Calculated properties

L12 Fe3Pt (space group #221), +1.2% biaxial strain in the (001) plane by DFT (PBE) => density of states N(E) averaged over approximately E_F ± 0.2 eV 1.117 states/eV per atom, average Fermi velocity 3.156 10⁵ m/s, spin polarisation near the Fermi level -48.58 %, largest atomic spin magnetic moment 2.696 μ_B [expt.: unstrained Fe3Pt (ordered fcc, Pm-3m): ordered moment 2.7 μB (for Fe)]
ordered IrSi0.25Ge0.75 (space group #146) by DFT (r2SCAN) (remark: doubtful) => density of states N(E) averaged over approximately E_F ± 0.2 eV 0.111 states/eV per atom
BaSrCu2O4 (space group Amm2) by DFT (PBE) => density of states N(E) averaged over approximately E_F ± 0.2 eV 0.183 states/eV per atom
CSiSnTa (space group #25) by rev-vdW-DF2 => density of states N(E) averaged over approximately E_F ± 0.2 eV 0.521 states/eV per atom
Si4TaTi2W (space group #25), +2% biaxial strain in the (100) plane by DFT (PBE) => density of states N(E) averaged over approximately E_F ± 0.2 eV 0.504 states/eV per atom
BaPdNiAs2 (space group I-4m2), +1% biaxial strain in the (110) plane by RPBE => density of states N(E) averaged over approximately E_F ± 0.2 eV 0.770 states/eV per atom, strain energy per atom 0.842 meV atom⁻¹, mean in-plane stress (negative in compression) 0.551 GPa
ordered Zr0.25Ti0.75Si (space group #6), at 8 GPa by DFT (r2SCAN) => density of states N(E) averaged over approximately E_F ± 0.2 eV 0.262 states/eV per atom
HfMoS2Te2 (space group #156) by DFT-LDA => density of states N(E) averaged over approximately E_F ± 0.2 eV 0.437 states/eV per atom
Co3NiSiSn (space group #156), on the lattice of Co3NiSiGe by DFT (PBE) => density of states N(E) averaged over approximately E_F ± 0.2 eV 0.850 states/eV per atom
Al4Co (space group #87), -0.8% uniaxial strain along [001] by DFT-LDA => density of states N(E) averaged over approximately E_F ± 0.2 eV 0.482 states/eV per atom
CoNi3Si4 (space group #6), on the lattice of CoNi3Ge4 by DFT (r2SCAN) => density of states N(E) averaged over approximately E_F ± 0.2 eV 0.299 states/eV per atom
NbAg (space group Pm-3m) by DFT (PBE) => density of states N(E) averaged over approximately E_F ± 0.2 eV 0.869 states/eV per atom, average Fermi velocity 3.556 10⁵ m/s
MoReS3Se (space group #156), +0.5% biaxial strain in the (0001) plane by PBE+D3(BJ) => density of states N(E) averaged over approximately E_F ± 0.2 eV 0.427 states/eV per atom, strain energy per atom 0.546 meV atom⁻¹, mean in-plane stress (negative in compression) 0.867 GPa
PSbScTa (space group #187), +2.4% uniaxial strain along [1-100] by DFT (PBE) => density of states N(E) averaged over approximately E_F ± 0.2 eV 0.396 states/eV per atom
CeAgCuGe2 (space group I-4m2), +1% biaxial strain in the (001) plane by DFT (PBE) (remark: doubtful) => density of states N(E) averaged over approximately E_F ± 0.2 eV 1.576 states/eV per atom, spin polarisation near the Fermi level 78.24 %
PtSi5W3 (space group #44), on the lattice of W3GeSi5 by DFT (PBEsol) => density of states N(E) averaged over approximately E_F ± 0.2 eV 0.570 states/eV per atom
PdPtS2 (space group #164) by DFT (PBEsol) => density of states N(E) averaged over approximately E_F ± 0.2 eV 0.434 states/eV per atom, average Fermi velocity 3.912 10⁵ m/s
C2NbZr (space group #166), on the lattice of VNbC2 by DFT (PBE) => density of states N(E) averaged over approximately E_F ± 0.2 eV 0.269 states/eV per atom, average Fermi velocity 6.900 10⁵ m/s
BaO2SV (space group #123) by DFT (PBEsol) => density of states N(E) averaged over approximately E_F ± 0.2 eV 0.406 states/eV per atom, spin polarisation near the Fermi level 19.25 %, largest atomic spin magnetic moment 0.314 μ_B
C4NbTaTi2 (space group #47), at 16 GPa by r²SCAN+rVV10 => density of states N(E) averaged over approximately E_F ± 0.2 eV 0.356 states/eV per atom
alpha-zirconium (space group #194), +1.5% biaxial strain in the (10-10) plane by DFT (PBE) => density of states N(E) averaged over approximately E_F ± 0.2 eV 1.065 states/eV per atom, mean in-plane stress (negative in compression) 2.379 GPa
As2S2SnTe2 (space group #119), on the lattice of SnSb2S2Te2 by DFT (r2SCAN) => density of states N(E) averaged over approximately E_F ± 0.2 eV 0.596 states/eV per atom
WMo2SnTe8, sheet, +2.25% uniaxial strain in its plane, at right angles to a shortest lattice vector by DFT-LDA => density of states N(E) averaged over approximately E_F ± 0.2 eV 0.533 states/eV per atom
Cu5Ni2 (space group #166) by DFT (r2SCAN) => density of states N(E) averaged over approximately E_F ± 0.2 eV 0.507 states/eV per atom